Calculated properties

At the HSE06 hybrid DFT level, a V_Tl⁰ center (site 2 of 2) in AuTlSb [#33] (24-atom cell) shows a density of electronic states g(E) within roughly 0.4 eV on either side of the Fermi level of 0.256 states/eV per atom.

At the DFT-LDA level, Mn4FeRu3Ni4Ga4 [P-43m] shows a density of electronic states g(E) within roughly 0.4 eV on either side of the Fermi level of 0.781 states/eV per atom, a spin polarization near the Fermi level of 37.18 %, a VRH shear modulus G of 81.51 GPa, an isotropic Young's modulus in the Voigt–Reuss–Hill (VRH) scheme of 218.4 GPa, a largest normal-mode wavenumber at the simulation cell's Brillouin-zone center of 291.6 cm^-1 and a highest spin moment of any atom of 2.861 μB.

At the r2SCAN meta-GGA level, Sn2Ge5C [Pm] shows a density of electronic states g(E) within roughly 0.4 eV on either side of the Fermi level of 0.140 states/eV per atom.

At the DFT (PBEsol) level, ordered ScNbFeSi₀.₅Ge₁.₅ [#8] shows a density of electronic states g(E) within roughly 0.4 eV on either side of the Fermi level of 0.722 states/eV per atom and an excess enthalpy over a mechanical mixture of C2/m ScNbFeSi₂ and C2/m ScNbFeGe₂ of -27.56 meV/atom.

At the r2SCAN+D3(BJ)-ATM+SOC level, a Cᵢ⁰ center in Ca₃Ag₂Al₇ [#166] (48-atom cell) shows a density of electronic states g(E) within roughly 0.4 eV on either side of the Fermi level of 0.344 states/eV per atom.

According to HSE06 hybrid DFT, a Hᵢ⁰ center in Ti₂RuRh [#225] (32-atom cell) has a density of electronic states g(E) within roughly 0.4 eV on either side of the Fermi level of 0.583 states/eV per atom.

According to HSE06 hybrid DFT, a Si_Pd⁰ center (11-fold site) in SrPd₆Si₄ [#187] (33-atom cell) has a density of electronic states g(E) within roughly 0.4 eV on either side of the Fermi level of 0.317 states/eV per atom.

According to DFT (PBEsol), an Au_Pt center in TiIrPt₂ [#123] (1 in 16) has a density of electronic states g(E) within roughly 0.4 eV on either side of the Fermi level of 0.496 states/eV per atom.

At the r2SCAN meta-GGA level, a Cd_Zn center in Sc₄Zn [#139] (1 in 5) shows a density of electronic states g(E) within roughly 0.4 eV on either side of the Fermi level of 1.376 states/eV per atom.

According to r2SCAN+rVV10, TaTiCo₆ [#25] (remark: doubtful) has a density of electronic states g(E) within roughly 0.4 eV on either side of the Fermi level of 0.781 states/eV per atom, a spin polarization near the Fermi level of -47.48 % and a highest spin moment of any atom of 1.614 μB.

At the DFT (PBEsol) level, PdCu₂Ag₆ [#71] shows a density of electronic states g(E) within roughly 0.4 eV on either side of the Fermi level of 0.272 states/eV per atom and an excess enthalpy over a mechanical mixture of I4/mmm PdCu₈ and I4/mmm PdAg₈ of 56.17 meV/atom.

At the r2SCAN+rVV10 level, a Mn_Co center in Y₂CoNiB₂N₂ [#115] (1 in 4) shows a density of electronic states g(E) within roughly 0.4 eV on either side of the Fermi level of 0.259 states/eV per atom.

At the OFR2 level, Zr5Ni2 [P-1] shows a density of electronic states g(E) within roughly 0.4 eV on either side of the Fermi level of 1.153 states/eV per atom.

According to OFR2, Ta₃Au [#123] has a density of electronic states g(E) within roughly 0.4 eV on either side of the Fermi level of 0.893 states/eV per atom.

According to AM05, a Siᵢ⁰ center in FeB-type HfSi (32-atom cell) has a density of electronic states g(E) within roughly 0.4 eV on either side of the Fermi level of 0.344 states/eV per atom.

According to TM, AgLiMnAsTe4 [I-4] has a density of electronic states g(E) within roughly 0.4 eV on either side of the Fermi level of 0.262 states/eV per atom, a spin polarization near the Fermi level of 40.17 % and a highest spin moment of any atom of 3.890 μB.

According to BEEF-vdW, a neutral La vacancy (site 2 of 2) in La2ScZrAs4 [P2/m] (32-atom cell) has a density of electronic states g(E) within roughly 0.4 eV on either side of the Fermi level of 0.234 states/eV per atom.

At the DFT (PBEsol) level, Ba5SbP2 [Fmmm] shows a density of electronic states g(E) within roughly 0.4 eV on either side of the Fermi level of 0.612 states/eV per atom.

According to HSE06 hybrid DFT, an Ag_Cu center in Pt₂CuAl [#123] (1 in 8) has a density of electronic states g(E) within roughly 0.4 eV on either side of the Fermi level of 0.172 states/eV per atom.

According to optB86b-vdW, a Mg_In⁰ center in Mg₃La₃AuIn₂ [#157] (27-atom cell) has a density of electronic states g(E) within roughly 0.4 eV on either side of the Fermi level of 0.891 states/eV per atom.

According to DFT (PBEsol), a neutral Tl vacancy in LaHg2Tl [Fm-3m] (32-atom cell) has a density of electronic states g(E) within roughly 0.4 eV on either side of the Fermi level of 0.453 states/eV per atom.

At the r2SCAN meta-GGA level, a Laᵢ⁰ center in BaLaTi₂O₅ [#123] (36-atom cell) shows a density of electronic states g(E) within roughly 0.4 eV on either side of the Fermi level of 0.368 states/eV per atom.

According to HSE06 hybrid DFT, an Ag_Ru center in RuSn₂ [#140] (1 in 8) has a density of electronic states g(E) within roughly 0.4 eV on either side of the Fermi level of 0.370 states/eV per atom.

At the DFT-LDA level, a Zr_Pu center in C15 PuIr₂ (1 in 8) shows a density of electronic states g(E) within roughly 0.4 eV on either side of the Fermi level of 2.034 states/eV per atom, a spin polarization near the Fermi level of 65.78 %, a total spin magnetic moment of the cell of 33.52 μB and a highest spin moment of any atom of 4.691 μB.